RbLiTa2O6 in Pmm2 / PBEsol (remark: doubtful) / hole effective mass (harmonic mean over directions) 1.713 m_e
anhydrite (CaSO$_{4}$) in Cmcm / PBEsol (remark: doubtful) / hole effective mass (harmonic mean over directions) 3.606 m_e
In3AlO6 in R3, +1.5% uniaxial strain along [1-100] / PBEsol (remark: doubtful) / hole effective mass (harmonic mean over directions) 2.201 m_e
Gd3YNi4Sb4 in P-43m, at 12 GPa / r2SCAN / hole effective mass (harmonic mean over directions) 0.235 m_e / largest atomic spin magnetic moment 6.994 μ_B